First-principles data

Compound & Symmetry & Theory & Result \\
\hline
Rb2KVCl6 & C2/m & r2SCAN+U+rVV10 & net magnetization 0.081 T \\
TiTa4Fe5 & P4/mmm & r2SCAN & net magnetization 0.33 T; spin polarization at the Fermi level 66 % \\
BaSrRuO4 & I4mm & r2SCAN & net magnetization 0.23 T; spin polarization at the Fermi level -95 % \\
Rb3Na2IrO6 & C2/m & r2SCAN & net magnetization 0.12 T; spin polarization at the Fermi level 100 % \\
LaGdV2O8 & I-4m2 & r2SCAN & net magnetization 0.47 T \\
Ni2RhCu3 & P2_1/m & r2SCAN & net magnetization 0.30 T; spin polarization at the Fermi level -56 % \\
TlCuAlF6 & C2 & r2SCAN+U & net magnetization 0.084 T \\
Cu3O2(SeO4) & Cmc2_1 & r2SCAN & net magnetization 0.099 T; spin polarization at the Fermi level -100 % \\